With DFT (PBE), we obtain for a nanosheet of WPt₂S₆ a work function of 5.0 eV.

Calculations on a nanosheet of LiTa₂S₄ with DFT (PBE) yield a work function of 5.8 eV.

With DFT (PBEsol), we obtain for a nanosheet of ReTe₂ (on the lattice of WTe2) a work function of 3.7 eV.

With r2SCAN+SOC, we obtain for a nanosheet of NbWS₄ (+2.4% biaxial strain in its plane) a work function of 6.1 eV.

With PW91, we obtain for a nanosheet of Ru₃Se₄ (on the lattice of Mo3Se4) a work function of 4.0 eV.

Calculations on a nanosheet of HfSnSe₄ (-2% uniaxial strain along a shortest lattice vector) with DFT (PBE) yield a work function of 5.7 eV.

With DFT (PBEsol), we obtain for a nanosheet of TaSe₂ (+1.5% uniaxial strain along a shortest lattice vector, other dimensions held) a work function of 5.5 eV.

With WC+SOC, we obtain for a nanosheet of TiSnSSe₃ (+3% uniaxial strain along a shortest lattice vector, other dimensions held) a work function of 6.0 eV.

Calculations on a nanosheet of TaSnS₄ (+1.5% uniaxial strain in its plane, at right angles to a shortest lattice vector, other dimensions held) with DFT-LDA yield a work function of 5.8 eV.

Calculations on a sheet of TiSeTe (on the lattice of MoSeTe) with r2SCAN meta-GGA (remark: doubtful) yield a work function of 5.2 eV.

With DFT (PBE), we obtain for a nanosheet of HfSTe (+0.5% biaxial strain in its plane) (remark: doubtful) a work function of 4.6 eV.

With DFT (PBEsol), we obtain for a sheet of TaMoO4 (+0.75% biaxial strain in its plane) a work function of 7.3 eV.

Calculations on a nanosheet of Mo₂ReS₃Se₃ (-0.75% biaxial strain in its plane) with DFT (PBEsol) (remark: doubtful) yield a work function of 4.1 eV.

Calculations on a nanosheet of TaO₂ with DFT (PBEsol) yield a work function of 5.2 eV.

Calculations on a sheet of VAsBr with DFT (PBEsol) (remark: doubtful) yield a work function of 4.1 eV.

Calculations on a sheet of ZrSSe (on the lattice of MoSSe) with r2SCAN meta-GGA (remark: doubtful) yield a work function of 5.6 eV.

Calculations on a nanosheet of TaMoSe₃Te (-2% biaxial strain in its plane) with DFT (PBEsol) (remark: doubtful) yield a work function of 5.4 eV.

Calculations on a nanosheet of W₂SSe₃ (+0.5% biaxial strain in its plane) with DFT (PBEsol) (remark: doubtful) yield a work function of 5.1 eV.

With DFT (PBEsol), we obtain for a sheet of ReSSe (remark: doubtful) a work function of 4.3 eV.

Calculations on a sheet of LuTaS2Se2 (-0.5% biaxial strain in its plane) with rSCAN (remark: doubtful) yield a work function of 5.9 eV.

With rev-vdW-DF2, we obtain for a nanosheet of TaMoSe₄ a work function of 5.6 eV.

With DFT-LDA, we obtain for a nanosheet of GeGa₂Te₄ (remark: doubtful) a work function of 5.0 eV.

With DFT (PBE), we obtain for a nanosheet of Nb₅S₈ (+3.2% biaxial strain in its plane) a work function of 5.9 eV.

Calculations on a nanosheet of Mo₂SeTe₃ with rSCAN (remark: doubtful) yield a work function of 4.6 eV.

Calculations on a nanosheet of TiPt₂Se₃S₃ (on the lattice of SnPt2Se3S3) with DFT-LDA (remark: doubtful) yield a work function of 5.5 eV.

Calculations on a nanosheet of NbS₂ with DFT (PBEsol) yield a work function of 6.1 eV.

With HSE06 hybrid DFT, we obtain for a nanosheet of HfVS₂Se₂ (remark: doubtful: this k-mesh is coarse for a metal) a work function of 5.9 eV.

Calculations on a nanosheet of MoReS₃Se with r2SCAN meta-GGA (remark: doubtful) yield a work function of 4.2 eV.

With DFT (PBEsol), we obtain for a nanosheet of NbWS₂Se₂ (remark: doubtful) a work function of 5.8 eV.

Calculations on a sheet of LuLaTe6 (-1.2% biaxial strain in its plane) with DFT (PBE) yield a work function of 5.1 eV.

With DFT (PBEsol), we obtain for a nanosheet of Pd₅AlI₂ a work function of 4.3 eV.

With DFT-LDA, we obtain for a nanosheet of SnMoS₄ a work function of 6.1 eV.